Simulation summary

r2SCAN+rVV10 gives FrYbS<sub>2</sub> (space group R-3m, rhombohedral) an Yb–S nearest-neighbor distance of 2.73 Å and a Fr–S nearest-neighbor distance of 3.52 Å.

r2SCAN+rVV10 predicts that LaYAs<sub>2</sub> (space group P4/mmm, tetragonal) has a La–As nearest-neighbor distance of 3.00 Å and an Y–As nearest-neighbor distance of 3.00 Å.

r2SCAN meta-GGA predicts that Ce<sub>2</sub>VZnAs<sub>2</sub>O<sub>2</sub> (space group P-4m2, tetragonal) has a Ce–O nearest-neighbor distance of 2.35 Å, a V–As nearest-neighbor distance of 2.55 Å and a Zn–As nearest-neighbor distance of 2.55 Å.

r2SCAN meta-GGA predicts that CaPd<sub>6</sub>As<sub>4</sub> (space group P-6m2, hexagonal) has a Pd–As nearest-neighbor distance of 2.46 Å and a Ca–As nearest-neighbor distance of 3.08 Å.

r2SCAN meta-GGA predicts that Ca<sub>3</sub>Pt<sub>3</sub>Si (space group C2/m, monoclinic) has a Pt–Si nearest-neighbor distance of 2.36 Å, a Pt–Pt nearest-neighbor distance of 2.68 Å and a Ca–Pt nearest-neighbor distance of 2.99 Å.

r2SCAN meta-GGA predicts that CuCrHfS<sub>4</sub> (space group P2<sub>1</sub>/m, monoclinic) has a Cu–S nearest-neighbor distance of 2.23 Å, a Cr–S nearest-neighbor distance of 2.38 Å and a Hf–S nearest-neighbor distance of 2.52 Å.

r2SCAN+U+rVV10 predicts that Mn<sub>3</sub>ICl<sub>7</sub> (space group Cm, monoclinic) has a Mn–Cl nearest-neighbor distance of 2.29 Å and a Mn–I nearest-neighbor distance of 2.80 Å.

r2SCAN+rVV10 gives Dy<sub>2</sub>S<sub>2</sub>ICl (space group Pmm2, orthorhombic) a Dy–Cl nearest-neighbor distance of 2.66 Å, a Dy–S nearest-neighbor distance of 2.70 Å and a Dy–I nearest-neighbor distance of 3.02 Å.